formula & system & theory & remark & out-of-plane polar cation–anion displacement in cation layer 1 [angstrom] & out-of-plane polar cation–anion displacement in cation layer 2 [angstrom] & out-of-plane polar cation–anion displacement in cation layer 3 [angstrom] & out-of-plane polar cation–anion displacement in cation layer 4 [angstrom] & out-of-plane polar cation–anion displacement in cation layer 5 [angstrom] & out-of-plane polar cation–anion displacement in cation layer 6 [angstrom] \\
\hline
a shorted capacitor of tetragonal (P4mm) PbZr0.5Ti0.5O3 (001) between NiO2-ended LaNiO3(001) electrodes & 17 cation planes thick, ending in PbO, ordered alloy, cubic perovskite LaNiO3 strained to fit the film, abrupt single-domain model, planes counted from the interface that the polarization points away from & r2SCAN+rVV10 & not checked against measurements; the electrode is strained by up to 5.1% & 0.33 & 0.29 & 0.39 & 0.31 & 0.41 & 0.31 \\
a shorted capacitor of wurtzite Al0.67Sc0.33N (0001) between N-ended HfN(111) electrodes & 8 cation planes thick, ordered alloy with zigzag chains of the rarer cation, rock-salt HfN strained to fit the film, abrupt single-domain model, planes counted from the interface that the polarization points away from & r2SCAN+rVV10 & not checked against measurements; an electrode reconstructed & 0.46 & 0.48 & 0.48 & 0.48 & 0.48 & 0.48 \\
a shorted capacitor of tetragonal (P4mm) PbZr0.5Ti0.5O3 (001) between Al(001) electrodes & 17 cation planes thick, ending in (Zr,Ti)O2, ordered alloy, fcc Al strained to fit the film, abrupt single-domain model, planes counted from the interface that the polarization points away from & r2SCAN+rVV10 & not checked against measurements & 0.47 & 0.53 & 0.40 & 0.53 & 0.39 & 0.52 \\
short-circuited Rh/KNbO$_{3}$/Rh heterostructure (tetragonal P4mm film, all layers (001)-oriented) & 17 cation planes thick, ending in KO, fcc Rh strained to fit the film, abrupt single-domain model, planes counted from the interface that the polarization points away from & r2SCAN+rVV10 & not checked against measurements & 0.40 & 0.08 & 0.10 & 0.13 & 0.08 & 0.13 \\
a shorted capacitor of tetragonal (P4mm) BaTiO3 (001) between SrO-ended SrMoO3(001) electrodes & 17 cation planes thick, ending in TiO2, cubic perovskite SrMoO3 strained to fit the film, abrupt single-domain model, planes counted from the interface that the polarization points away from & r2SCAN+rVV10 & not checked against measurements & 0.12 & 0.10 & 0.10 & 0.09 & 0.11 & 0.09 \\
zero-bias MIM junction of FE Hf$_{0.5}$Zr$_{0.5}$O$_{2}$(111) (Pca2_1) with Ru(0001) on both sides & 6 cation planes thick, ordered alloy, hcp Ru strained to fit the film, abrupt single-domain model, polarization counted from cubic fluorite, polarized from bottom to top, with one added H atom just above cation plane 5 from the bottom (by its place in the cubic fluorite), one per 45 Å², neutral cell, planes counted from the interface that the polarization points away from & r2SCAN+rVV10 & not checked against measurements & 0.15 & 0.18 & 0.17 & 0.17 & 0.17 & 0.35 \\
wurtzite AlN(0001) thin-film capacitor with its top and bottom Mo(110) electrodes shorted together & 10 cation planes thick, bcc Mo strained to fit the film, abrupt single-domain model, planes counted from the interface that the polarization points away from & r2SCAN+rVV10 & not checked against measurements & 0.60 & 0.59 & 0.60 & 0.60 & 0.59 & 0.60 \\
a shorted capacitor of tetragonal (P4mm) KNbO3 (001) between Al(001) electrodes & 16 cation planes thick, ending in NbO2 below and KO above, fcc Al strained to fit the film, abrupt single-domain model, polarized toward the top interface, planes counted from the interface that the polarization points away from & r2SCAN+rVV10 & not checked against measurements; an electrode reconstructed & 0.27 & 0.19 & 0.20 & 0.12 & 0.17 & 0.09 \\
(001)-oriented SrRuO$_{3}$/P4mm-PbTiO$_{3}$/SrRuO$_{3}$ heterostructure with RuO$_{2}$-terminated electrodes under short-circuit boundary conditions & thickness 17 cation planes, terminated by PbO, in-plane biaxial strain -3%, SrRuO$_{3}$ in the cubic perovskite structure strained to match the ferroelectric, abrupt junctions, single-domain state, plane 1 at the interface that P points away from & r2SCAN+rVV10 & not checked against measurements & 0.56 & 0.44 & 0.59 & 0.44 & 0.59 & 0.44 \\
wurtzite Al$_{0.67}$Sc$_{0.33}$N(0001) thin-film capacitor with its top and bottom W(110) electrodes shorted together & 6 cation planes thick, ordered alloy with zigzag chains of the rarer cation, bcc W strained to fit the film, abrupt single-domain model, planes counted from the interface that the polarization points away from & r2SCAN+rVV10 & not checked against measurements & 0.55 & 0.53 & 0.53 & 0.53 & 0.52 & 0.56 \\
(001)-oriented SrRuO$_{3}$/P4mm-BaTiO$_{3}$/SrRuO$_{3}$ heterostructure with RuO$_{2}$-terminated electrodes under short-circuit boundary conditions & 17 cation planes thick, ending in BaO, cubic perovskite SrRuO3 strained to fit the film, abrupt single-domain model, with Ca in place of all the outermost cations at its top interface, polarized away from the top interface, planes counted from the interface that the polarization points away from & r2SCAN+rVV10 & not checked against measurements & 0.13 & 0.11 & 0.08 & 0.08 & 0.07 & 0.09 \\
a shorted capacitor of tetragonal (P4mm) PbTiO3 (001) between VO2-ended SrVO3(001) electrodes & 17 cation planes thick, ending in PbO, cubic perovskite SrVO3 strained to fit the film, abrupt single-domain model, planes counted from the interface that the polarization points away from & r2SCAN+rVV10 & not checked against measurements & 0.34 & 0.28 & 0.34 & 0.27 & 0.35 & 0.27 \\
a shorted capacitor of wurtzite AlN (0001) between N-ended TiN(111) electrodes & 8 cation planes thick, rock-salt TiN strained to fit the film, abrupt single-domain model, planes counted from the interface that the polarization points away from & r2SCAN+rVV10 & not checked against measurements; an electrode reconstructed & 0.57 & 0.61 & 0.59 & 0.59 & 0.59 & 0.59 \\
wurtzite AlN(0001) thin-film capacitor with its top and bottom Pt(111) electrodes shorted together & 8 cation layers thick, fcc Pt strained to match the film, abrupt interfaces, single domain, layers numbered along the polarization direction & r2SCAN+rVV10 & not checked against measurements; an electrode reconstructed & 0.51 & 0.59 & 0.59 & 0.59 & 0.59 & 0.59 \\
short-circuited ZrB$_{2}$(0001)/Al$_{0.75}$Sc$_{0.25}$N(0001)/ZrB$_{2}$(0001) capacitor with a wurtzite film and Zr-terminated electrodes & 8 cation planes thick, ordered alloy with zigzag chains of the rarer cation, AlB2-type ZrB2 strained to fit the film, abrupt single-domain model, planes counted from the interface that the polarization points away from & r2SCAN+rVV10 & not checked against measurements & 0.68 & 0.59 & 0.59 & 0.59 & 0.59 & 0.60 \\
(001)-oriented SrMoO$_{3}$/P4mm-PbTiO$_{3}$/SrMoO$_{3}$ heterostructure with MoO$_{2}$-terminated electrodes under short-circuit boundary conditions & 17 cation planes thick, ending in PbO, cubic perovskite SrMoO3 strained to fit the film, abrupt single-domain model, planes counted from the interface that the polarization points away from & r2SCAN+rVV10 & not checked against measurements & 0.38 & 0.25 & 0.36 & 0.27 & 0.35 & 0.27 \\
a shorted capacitor of tetragonal (P4mm) PbTiO3 (001) between Ru-ended RuAl(001) electrodes & 17 cation planes thick, ending in PbO, CsCl-type RuAl strained to fit the film, abrupt single-domain model, planes counted from the interface that the polarization points away from & r2SCAN+rVV10 & not checked against measurements; the electrode is strained by up to 8.0% & 0.49 & 0.35 & 0.50 & 0.36 & 0.50 & 0.36 \\
short-circuited Au/BaTiO$_{3}$/Au heterostructure (tetragonal P4mm film, all layers (001)-oriented) & 16 cation planes thick, ending in TiO2 below and BaO above, fcc Au strained to fit the film, abrupt single-domain model, polarized toward the top interface, planes counted from the interface that the polarization points away from & r2SCAN+rVV10 & not checked against measurements & 0.13 & 0.09 & 0.15 & 0.13 & 0.15 & 0.13 \\
wurtzite Al$_{0.67}$Sc$_{0.33}$N(0001) thin-film capacitor with its top and bottom Pt(111) electrodes shorted together & 8 cation planes thick, ordered alloy with zigzag chains of the rarer cation, fcc Pt strained to fit the film, abrupt single-domain model, with Al in place of all the outermost cations at its top interface, polarized away from the top interface, planes counted from the interface that the polarization points away from & r2SCAN+rVV10 & not checked against measurements & 0.39 & 0.50 & 0.51 & 0.51 & 0.51 & 0.51 \\
short-circuited CoAl/KNbO$_{3}$/CoAl (001) heterostructure with Co-terminated CoAl and with KNbO$_{3}$ in the tetragonal P4mm phase & 17 cation planes with KO outermost, CoAl (structure type CsCl) strained to the film's in-plane cell, sharp-interface monodomain model, planes indexed across the film from the tail to the head of P & r2SCAN+rVV10 & not checked against measurements & 0.34 & 0.07 & 0.09 & 0.11 & 0.07 & 0.11 \\
short-circuited Rh/BaTiO$_{3}$/Rh heterostructure (tetragonal P4mm film, all layers (001)-oriented) & 17 cation planes thick, ending in TiO2, fcc Rh strained to fit the film, abrupt single-domain model, planes counted from the interface that the polarization points away from & r2SCAN+rVV10 & not checked against measurements & 0.05 & 0.09 & 0.10 & 0.09 & 0.11 & 0.09 \\
short-circuited TiN(111)/Al$_{0.67}$Sc$_{0.33}$N(0001)/TiN(111) capacitor with a wurtzite film and Ti-terminated electrodes & monodomain layer 16 cation planes thick, lower-fraction cation ordered into zigzag chains, abrupt junctions, B1-phase TiN strained to be commensurate with the layer, plane index rising toward the interface P points to & r2SCAN+rVV10 & not checked against measurements; the electrode is strained by up to 5.6% & 0.62 & 0.51 & 0.52 & 0.52 & 0.52 & 0.52 \\
ferroelectric orthorhombic (Pca2_1) HfO$_{2}$(111) sandwiched between short-circuited Ir(111) electrodes & 6 cation planes thick, fcc Ir strained to fit the film, abrupt single-domain model, polarization counted from cubic fluorite, planes counted from the interface that the polarization points away from & r2SCAN+rVV10 & not checked against measurements & 0.13 & 0.18 & 0.17 & 0.17 & 0.17 & 0.23 \\
shorted MIM structure with VN(001) plates and a (001)-oriented P4mm BaTiO$_{3}$ insulator & 17 cation planes thick, ending in BaO, rock-salt VN strained to fit the film, abrupt single-domain model, planes counted from the interface that the polarization points away from & r2SCAN+rVV10 & not checked against measurements & 0.61 & 0.26 & 0.22 & 0.20 & 0.17 & 0.18 \\
a shorted capacitor of tetragonal (P4mm) BaTiO3 (001) between Al(001) electrodes & 16 cation planes thick, ending in TiO2 below and BaO above, fcc Al strained to fit the film, abrupt single-domain model, polarized toward the top interface, polarity named as it started, planes counted from the interface that the polarization points away from & r2SCAN+rVV10 & not checked against measurements; the film lost most of its polarization as it relaxed; an electrode reconstructed & 0.23 & 0.14 & 0.15 & 0.11 & 0.11 & 0.07 \\
short-circuited NbN(111)/Zn$_{0.67}$Mg$_{0.33}$O(0001)/NbN(111) capacitor with a wurtzite film and Nb-terminated electrodes & 8 cation planes thick, ordered alloy with zigzag chains of the rarer cation, rock-salt NbN strained to fit the film, single domain, planes counted from the interface that the polarization points away from & r2SCAN+rVV10 & not checked against measurements; an interface reacted & 0.83 & 0.59 & 0.59 & 0.59 & 0.59 & 0.57 \\
wurtzite AlN(0001) thin-film capacitor with its top and bottom Al(111) electrodes shorted together & 6 cation layers thick, fcc Al strained to match the film, abrupt interfaces, single domain, layers numbered along the polarization direction & r2SCAN+rVV10 & not checked against measurements; an electrode reconstructed & 0.58 & 0.59 & 0.59 & 0.59 & 0.59 & 0.62 \\